{"compound": "bare Ru(0001) surface relative to the β-Si₃N₄(0001) surface with OH and NH densities of 6.0 and 6.0 nm⁻²", "system": "initial uptake of bis(ethylcyclopentadienyl)ruthenium after the inhibitor bis(dimethylamino)dimethylsilane (100 Pa; a layer with a one-molecule gap in each cell wherever it stays), P_prec = 10 Pa", "method": "transition-state theory on optB88-vdW//r2SCAN+rVV10 (no better than guessing on published processes)", "remark": "r2SCAN+rVV10 missed its lab check on sticking probabilities; first steps on ideal surfaces, not a film's selectivity; the limits are for a further step that takes 1 s or no time; the slab has a lower form; this approach missed its lab check on selectivity; uptake on Ru(0001) may be too high; uptake on hydroxylated Si3N4 is rough", "lower bound on log₁₀(r_Ru(0001)/r_Si₃N₄) for hydroxylated Si₃N₄ at 150 °C": 0.0, "log₁₀ of uptake rate on Ru(0001) over hydroxylated Si₃N₄ (upper limit, 150 °C)": 15.8}